DFT results

crystal & space group & functional & short-range HFX fraction αSR (tuned) [%] & Wannier spread Ω of the orbital used for tuning [Å²] \\
\hline
tetragonal ordered Hg₀.₅Cd₀.₅S & I4̄2d & an optimally tuned hybrid (PBE-based) & 26.8 & 3.30 \\
rhombohedral O₃Y₂ & R3̄c & an optimally tuned hybrid (PBE-based) & 27.2 & 1.16 \\
Li7CuTe2O10 & P-1 & an optimally tuned hybrid (PBE-based) & 29.7 & 2.68 \\
trigonal InO₆TeTl & P321 & an optimally tuned hybrid (PBE-based) & 22.8 & 0.93 \\